First-principles data

KAg2AmTe4 (space group I4mm); r2SCAN+rVV10; closest Ag–Te contact distance 2.82 angstrom; shortest Te–Te distance 3.15 angstrom; closest Am–Te contact distance 3.30 angstrom; closest K–Te contact distance 3.47 angstrom
UCrBiO6 (space group P-31c); r2SCAN+U; volume 13.8 Å^3/atom
OsCl3F (space group Pmma); r2SCAN+rVV10; E above hull 8 meV atom⁻¹; cohesive energy 3.67 eV/atom; ρ_calc 5.12 g/cm^3; energy of formation including the spin-orbit interaction -0.984 eV/atom
Ce3N2Te2 (space group C2/m); r²SCAN; occupation n_5d per Ce atom 1.7; barycentre of the filled part of the Ce 5d band referenced to the Fermi energy -3.18 eV; occupation n_4f per Ce atom 1.1; barycentre of the filled part of the Ce 4f band referenced to the Fermi energy -0.78 eV; occupation n_2p per N atom 3.8; barycentre of the filled part of the N 2p band referenced to the Fermi energy -2.81 eV